First-principles data

At the PBEsol level, the band of the Si-O stretch of OH bonded to Si (2 modes per cell) at the reacting site before the step O-H* + HfCl4 → O-HfCl3* + HCl on dimerized Si(100)-(2×1) slab with one Si–OH and one Si–H bond per dimer (all Si–OH on the same side of the row) (1.2 nm² cell) shows an average interatomic distance in the bonds that stretch of 1.677 Å.
According to PBEsol, the band of the C-C stretch of CH bonded to two C and Hf (the higher in wavenumber of 2 such; 2 modes per cell) at the reacting site before the step O-Hf(C5H5)(NMe2)2* → O-HfH(C5H5)(NMe2)* + MeN=CH2 (earlier: HfCp(NMe2)3 binds at O-H and loses NMe2 as HNMe2) on (101)-oriented alpha-cristobalite SiO₂ with 4.9 Q3 Si-OH surface sites per nm² (1.6 nm² cell) has an average interatomic distance in the bonds that stretch of 1.419 Å.